Calculated properties

SrTiO3 (Pm-3m), cubic perovskite structure, in shear on (110) along [001], other stresses relaxed by RPBE (remark: not checked against measurements; in r2SCAN the structure is unstable, or nearly so, even before it's strained; another distortion may set in much earlier; earlier instabilities weren't tested) → critical engineering shear strain at the stress peak 42 %
Co (cobalt metal) (P63/mmc), freestanding 1.19 nm (0001) film, 6 atomic layers thick, [1-100] transport direction, T = 300 K by RPBE on rescaled PBEsol geometries (remark: not checked against measurements; a lower magnetic state may have been missed) → Sharvin conductance per unit width 16.8 G₀/nm, Sharvin conductance per unit area 1.07 ×10¹⁵ S/m², Sharvin conductance per unit area relative to the bulk value 1.03, electrical conductivity normalized to the bulk value for the same constant relaxation time 1.16, majority-spin ballistic conductance fraction G_maj/(G_maj + G_min) 45 %
surface ring cyclo[C(CH2)CHCHCHCH] on Si-terminated PtSi(011) (in the setting with b < a < c) by detailed balance with unit sticking on RPBE//rev-vdW-DF2 (remark: the same calculation in rev-vdW-DF2 missed its lab check on binding energies) → log10 of the thermal desorption rate constant k_des in s⁻¹ at 200 °C 1.7, log10 of the thermal desorption rate constant k_des in s⁻¹ at 300 °C 4.6, log10 of the thermal desorption rate constant k_des in s⁻¹ at 400 °C 6.6
Ni (nickel) (Fm-3m), gold impurity atom on the (111) facet, Au substituting for an edge Ni atom of the close-packed B-type step (triangular microfacet) on unreconstructed vicinal (332), terrace width 11.3 Å, one Au per 7.3 Å of step by RPBE on rescaled PBEsol geometries → Au site moment, m(Au) 0.0 μ_B
AlN (aluminium nitride) (P63mc), ordered alloy formed by replacing 1 out of every 8 Al atoms with Mn, B4 parent lattice, cell formula Al7MnN8, cell symmetry P3m1, total charge 0, shear plane (10-10), shear direction [-12-10], all other stresses zero by DFT-PBEsol → true (Cauchy) shear stress when sheared by 20% 12.8 GPa, true (Cauchy) shear stress when sheared by 21% 12.7 GPa, true (Cauchy) shear stress when sheared by 21.9% 12.6 GPa, true (Cauchy) shear stress when sheared by 22.8% 12.1 GPa, true (Cauchy) shear stress when sheared by 24.5% 10.1 GPa
Y-doped wurtzite AlN with Y on 8.33% of cation sites, fully relaxed, single Al44Y4N48 SQS, single domain by r2SCAN+rVV10 (remark: not checked against measurements) → elastic stiffness C11 358 GPa, elastic stiffness C12 142 GPa, elastic stiffness C13 116 GPa, elastic stiffness C33 329 GPa, elastic stiffness C44 109 GPa
amorphous RhSi, melt-quenched, atoms at rest by PBEsol + Kubo-Greenwood (remark: the same calculation in r2SCAN missed its lab check on glasses; the true value may be far higher, owing to localization; not fully relaxed; a learned potential made the glass) → residual resistivity ρ0 312 μΩ·cm
Al substituting for Ru at the metastable form of the coincidence interface of RuAl(110) with O-terminated α-quartz SiO2(0001), 1 antisite/1.26 nm², 10:6 surface-cell match, twist angle 0°, strain in SiO2 of 1.1% and -1% by DFT-r2SCAN (remark: not checked against measurements; an idealized interface, with no sites tried inside the SiO2; the partner has distorted; the clean interface may be only metastable; may not be fully relaxed; the host has moments that may be an artifact; the interface was relaxed in a higher electronic state) → min E_seg vs. substitutional solute in bulk RuAl (E_seg < 0: segregation favored) -3.08 eV
hydroxylated (0001) surface of hexagonal La2O3 with 10.0 OH groups per nm², Cl atom (in Cl3Hf; bonded to Hf) of the adsorbed product of the step O-H* + HfCl4 → O-HfCl3* + HCl, 0.83 nm⁻² coverage by r2SCAN ΔSCF on r2SCAN+rVV10 geometries (remark: not checked against measurements; one of several forms of this termination; the surface is metastable, as it has a lower form; the product may have lower forms; a little less sure, as it converged slowly) → chemical shift ΔEb of the chlorine 2p3/2 binding energy relative to chlorine bonded to hafnium in HfCl4 vapour -4.15 eV, Cl 2p3/2 final-state shift (screening part only) vs. Hf-bonded Cl in HfCl4(g) -0.94 eV
rhombohedral barium metatitanate (R3m), substitutional arsenic impurity at the oxygen site by DFT-r2SCAN → distance between As and its nearest neighbor O in the +5 charge state 1.91 Å, As dopant offset from the lattice site at q = +5 0.68 Å, distance between As and its nearest neighbor O in the +3 charge state 1.82 Å, As dopant offset from the lattice site at q = +3 0.91 Å, distance between As and its nearest neighbor Ti in the 0 charge state 2.32 Å, As dopant offset from the lattice site at q = 0 0.08 Å
dissociative electron attachment to gas-phase ReOBr yielding ReO⁻ + Br by PBE0-D3(BJ)//ωB97X-D3(BJ) (remark: not checked against measurements) → thermochemical threshold at 0 K 2.63 eV
a-In–Ga–Zn–O with cation ratio In:Ga:Zn = 1:1:2, O atom (bonded to 1 In and 3 Zn at 1.94 to 2.21 Å), no defects, quench #4 by r2SCAN with semicore states (remark: such values missed their lab check; a learned potential made the glass) → nuclear quadrupole coupling constant C_Q of ¹⁷O 1.59 MHz
T-phase (P42/nmc) ZrO2 (001) film with 4 layers of metal ions and vacuum on both sides, indexed in a 3.6 × 3.6 × 5.2 Å basis, double-sided H2O adsorption, 2 per side per 26 Å² cell by LDA on r2SCAN+rVV10 geometries (remark: the same calculation in r2SCAN+rVV10 missed its lab check; the film left that phase as it relaxed, and what it became depends on the search) → integral adsorption energy per H2O, starting from the uncovered film (negative for exothermic uptake) -1.878 eV
SiI3N(CH3)2 on Si-terminated TiSi(210) (b < c < a setting) by rev-vdW-DF2 (remark: this method missed its lab check on binding energies) → harmonic free energy of adsorption at 10 Pa and 200 °C 0.09 eV, harmonic free energy of adsorption at 10 Pa and 300 °C 0.38 eV, harmonic free energy of adsorption at 10 Pa and 400 °C 0.67 eV
the aqueous conversion of [Ti(SO4)(H2O)5]²⁺ (pentagonal bipyramidal, singlet, ligand bound by 2 sulfuryl O) to [Ti(HSO4)(OH)(H2O)5]²⁺ (pentagonal bipyramidal, singlet, ligand bound by 1 sulfuryl O, protonated at sulfuryl O), balanced by liquid water; ligand, in any protonation state: sulfate by ωB97M-V/SMD//B3LYP-D4 with no outer waters (remark: not checked against measurements) → standard free energy change ΔG° at 25 °C 21.2 kJ/mol
inward transport of nitrogen atoms at the (111)-oriented rhodium surface, 10.6 nitrogen adatoms per square nanometer (6 per cell), all left on the surface but the most weakly bound, which moves from its best buried site no deeper than 2.15 Å to its best site 2.15 to 4.3 Å deep by RPBE + harmonic transition-state theory on rescaled rev-vdW-DF2 geometries and vibrations (remark: not checked against measurements) → rate constant at 200 °C expressed as log₁₀(k/s⁻¹) -0.6, rate constant at 300 °C expressed as log₁₀(k/s⁻¹) 1.8, rate constant at 400 °C expressed as log₁₀(k/s⁻¹) 3.5
elementary step BHF* + * → BH* + F* on W(110) by optB88-vdW//rev-vdW-DF2 (remark: not checked against measurements) → reaction energy for separately adsorbed reactants and products 0.09 eV
t-phase HfO2 (P42/nmc) doped with 6.25% Sc (cation-site basis) and 3.12% F (anion-site basis), zero stress, one Hf30Sc2O62F2 special quasirandom structure (SQS) by DFT-r2SCAN (remark: the same calculation in r2SCAN+rVV10 missed its lab check) → E − E_Pca2_1 78.6 meV per formula unit
bare Cu(111), reaction Ru(EtCp)2 → Ru(EtCp)* + EtCp* (Ru(EtCp)2 = bis(ethylcyclopentadienyl)ruthenium) at a full inhibitor layer of hexanethiol (bound by HexSH → C6H13S* + ½ H2; 6.1 per nm²), 1.48 nm² cell, gas at 10 Pa by transition-state theory on rev-vdW-DF2//r2SCAN+rVV10 (remark: not checked against measurements; from a constrained structure, not a true saddle; the inhibitors move aside, over an unknown barrier; with estimated vibrations) → log10 of the first-order rate constant for reaction of the adsorbed species, in s⁻¹, at 250 °C -99.8
OH⁺ + Mn(CO)3 + 2e⁻ fragmentation channel of gas-phase Mn(OH)(CO)3 under electron impact by ωB97M-V//ωB97X-D3(BJ) (remark: not checked against measurements; the double hybrid and the other functionals disagree) → thermochemical threshold at 0 K 17.15 eV
CCHC(C)O* + O* -> CCC(C)O* + OH* on Mo (110) by rev-vdW-DF2 (remark: not checked against measurements) → reaction energy for separately adsorbed reactants and products 1.17 eV
non-crystalline InGaZnO4, Zn atom (neighbours O at 1.90, 1.96, 2.02 and 2.14 Å; nearest metal In at 2.82 Å; 1.96 Å from the defect) at an O vacancy (charge +2; the missing O was bonded to 1 In and 3 Zn; nearest metals Zn at 2.0 Å, In at 2.2 Å, Zn at 2.4 Å, Zn at 2.7 Å and Zn at 3.3 Å) by DFT-r2SCAN (remark: not checked against measurements; a learned potential made the glass; includes a lasting rearrangement of the glass; without the cell's charged background, about 0.2 eV higher per unit of positive charge; with the core hole its sign may differ) → Zn 1s BE shift (initial state only) vs. mean Zn BE of the defect-free film 0.59 eV, initial-state Zn 1s core-level binding energy shift relative to the same atom in the defect-free structure 0.55 eV
a-In–Ga–Zn–O with cation ratio In:Ga:Zn = 4:2:3, 96 O atoms, no defects, quench #3 by LAK on r2SCAN geometries (remark: such values missed their lab check; a learned potential made the glass) → mean absolute C_Q(¹⁷O) (all sites) 3.25 MHz, magnitude of the ¹⁷O quadrupole coupling constant C_Q averaged over the 46 atoms with 3 metal nearest neighbors 4.35 MHz, magnitude of the ¹⁷O quadrupole coupling constant C_Q averaged over the 50 atoms with 4 metal nearest neighbors 2.25 MHz
C15 ScAl2 (Fd-3m) by RPBE//rev-vdW-DF2 → formation energy from the elements -0.5 eV/atom [experiment: formation enthalpy -141.6 kJ/mol (reaction calorimetry)]
AlSb (aluminium antimonide) (F-43m), vacancy Frank partial, Burgers vector b = 1/3⟨111⟩, dislocation line ∥ ⟨110⟩, stacking fault plane (111), most stable core found, periodic dipole array, core–core distance 18 Å by HSE06 on r2SCAN geometries (remark: not checked against measurements; a split core, whose energy depends on the cell) → average line energy of the Al- and Sb-terminated dislocation cores, sum of core, elastic strain and fault terms 0.752 eV/Å
gaseous Rh(NH2)2, name: diamidorhodium by PBE0-D3(BJ)//ωB97X-D3(BJ) (remark: not checked against measurements) → vertical ionisation energy (VIE) 7.81 eV, vertical electron affinity EA_v 0.98 eV
alpha-aluminum(III) oxide, substitutional gold impurity at the aluminum site, charge +2, atom: O with 3 Al at 1.88 to 2.01 Å and 1 Au at 1.98 Å, 2.0 Å from the defect by HSE06 ΔSCF on r2SCAN geometries (remark: such values missed their lab check) → O 1s core-level binding energy shift from the defect-free crystal 1.44 eV
gaseous TaH2F, name: fluorodihydridotantalum by CCSD(T)//ωB97X-D3(BJ) (remark: not checked against measurements; a ground state's spin is unsure) → adiabatic electron affinity 0.68 eV, anion vertical detachment energy 1.03 eV
MgO (magnesium monoxide) (Fm-3m), oxygen–magnesium divacancy, charge -1, spin 1/2, about C4v symmetry, nucleus: O with 6 Mg at 2.09 to 2.14 Å, 2.09 Å from the atom with the most spin, mean of 4 alike by DFT-HSE06 → ¹⁷O isotropic hyperfine coupling constant -22.1 MHz, uniaxial hyperfine constant b of the oxygen-17 nucleus (A∥ = a + 2b) -3.57 MHz, quadrupolar coupling constant χ of oxygen-17 -0.47 MHz, electric field gradient asymmetry parameter 0.82, Voronoi atomic spin population ρ 0.025 electrons, integrated s spin density inside the atomic PAW sphere 0.003 electrons
Ge substituting for Al at the 180° domain wall on (21-30) in wurtzite AlN, an IDB* broken by a kink at every 2.5 cells, which steps forward by shifting these kinks along, carrying one defect of charge +1 on every 82 Å² of wall by r2SCAN+rVV10 → shortest bond length of Ge at its most favourable position at the domain wall 1.85 Å, q_Bader(Ge) at the most stable domain-wall site 2.11 e, minimum bond length at Ge in the domain where the defect is lowest in energy 1.87 Å, Bader charge on Ge in the energetically favored domain 2.08 e
2H-WS2:N (P63/mmc, [N] = 7.7×10²⁰ cm⁻³, 2.08% of S sites), layered bulk, neutral dopants in a periodic supercell, undoped r2SCAN+rVV10 lattice parameters, without SOC by TASK on r2SCAN+rVV10 geometries (remark: not checked against measurements; the mass is rough, as the band is strongly mixed) → band velocity at the Fermi surface normalized to the undoped band's (corrected for the dopant array's band folding) 0.91
coincidence interface of Pnma NiSi(010) with two sheets of graphene, 4 surface cells on 21 of graphene, rotated 12.6°, with graphene strained by 2.4% and 1% by r2SCAN+rVV10 (remark: not checked against measurements; an idealized interface; a lower structure may exist) → work of cleaving inside the NiSi, leaving its interfacial layer attached 3.27 J m-2